Computed values

## reaction Ru(C6H6)(chd)* + O* → Ru(chd)* + cyclo[CH(O)CHCHCHCHCH]* on Ru(10-15), chd: 1,3-cyclohexadiene
r2SCAN+rVV10//rev-vdW-DF2 results
remark: the same calculation in rev-vdW-DF2 missed its lab check; an earlier saddle may be higher
E_act vs. separately adsorbed reactants: 2.46 eV

## Cu (Fm-3m), substitutional Ru-S pair (both on Cu sites), supercell with 108 lattice sites
RPBE on rescaled r2SCAN geometries results
remark: not checked against measurements; only an order of magnitude, with no vibrational entropy
log₁₀ K_pair at 100 °C (dilute-limit equilibrium ratio of pair concentration to the product of isolated-solute concentrations, all per host atom): 3.8
log₁₀ K_pair at 400 °C (dilute-limit equilibrium ratio of pair concentration to the product of isolated-solute concentrations, all per host atom): 2.7